{"compound": "C", "system": "sheet", "method": "HSE", "remark": "doubtful", "vacuum work function [eV]": 4.28}
{"compound": "In3AsSb2", "space_group": "P3m1", "system": "neutral Sb-on-In antisite (next to 4 Sb), 24-atom cell", "method": "GGA-PBEsol", "D(E) averaged from about 0.4 eV below to about 0.4 eV above EF [states/eV per atom]": 0.161}